DFT results

r²SCAN predicts that orthorhombic zinc tantalum niobium oxide ZnTaNbO6 (P2_12_12, #18) (at T = 600 K) has a cubic forces at classical thermal displacements percent of harmonic of 20, a four phonon percent of heat carrying phonons scattering of 9 and a tunnelling percent of conductivity of 38.
r2SCAN+U predicts that huntite-type LaFe3(BO3)4 has a rms displacement at 298 K (La, c) of 0.090 Å, a rms displacement at 298 K (La, perpendicular to c) of 0.088 Å, a rms displacement at 298 K (Fe, c) of 0.072 Å, a rms displacement at 298 K (Fe, perpendicular to c) of 0.068 Å, a rms displacement at 298 K (B, c) of 0.081 Å and a rms displacement at 298 K (B, perpendicular to c) of 0.069 Å.
r2SCAN with spin–orbit coupling gives holes in Na4TeO5 (P-1) (remark: The holes are so heavy that they may hop rather than move in bands, which the calculation assumes) a Seebeck coefficient at 300 K (doping 1e+18 per cm³) of 806 μV/K, a Seebeck coefficient at 300 K (doping 1e+19 per cm³) of 607 μV/K, a Seebeck coefficient at 300 K (doping 1e+20 per cm³) of 409 μV/K and a Seebeck coefficient at 300 K (doping 1e+21 per cm³) of 214 μV/K.
r²SCAN predicts that tetragonal intermetallic UFe4Al8 (I4/mmm, #139) has a rms displacement along one axis at 0 K (U) of 0.028 Å, a rms displacement along one axis at 0 K (Fe) of 0.039 Å and a rms displacement along one axis at 0 K (Al) of 0.050 Å.
r²SCAN gives cubic Ba2SrSeO6 (Fm-3m, #225) a strongest infrared line of 446 cm-1, a strongest infrared line's intensity of 3323 km/mol, a total infrared intensity of 7155 km/mol and a highest polar longitudinal frequency of 689 cm-1.
r²SCAN gives trigonal lead actinium gallium oxide PbAc3Ga5O14 (P321, #150) (at T = 300 K) a median free path (heat carriers) of 7.5 nm, a median speed (heat carriers) of 1.9 km/s and a median lifetime (heat carriers) of 3.4 ps.
r²SCAN predicts that cubic lithium silver germanide LiAg2Ge (Fm-3m, #225) has a root mean square Fermi speed of 1.08 ×10⁶ m/s, a coupling weighted logarithmic mean phonon energy of 7.8 meV, a coupling weighted root mean square phonon energy of 13 meV, a lambda times mean square phonon energy of 94 meV², a phonon energy below which half of lambda lies of 7.5 meV and a highest phonon energy of 39 meV.
HSE06 with spin–orbit coupling predicts that holes in PtP2O6F2 (P-3) (remark: The holes are so heavy that they may hop rather than move in bands, which the calculation assumes) has a highest power factor over relaxation time (300 K) of 9.9 ×10¹⁰ W/(m K² s), a highest power factor over relaxation time (600 K) of 11 ×10¹⁰ W/(m K² s) and a highest power factor over relaxation time (900 K) of 11 ×10¹⁰ W/(m K² s).